PBEsol+DMFT predicts that Co(Si) in tetragonal FeSi₂ (1 of 16 replaced) has a maximum PM-phase persistent d-shell moment of 0.483 μ_B and a maximum equal-time d-shell moment of 1.583 μ_B.
PBEsol+DMFT predicts that V(Cr)⁰ in tetragonal AlMn₂Cr (P4/mmm) (periodic cell with 32 atoms) has a maximum PM-phase persistent d-shell moment of 1.299 μ_B and a maximum equal-time d-shell moment of 2.326 μ_B.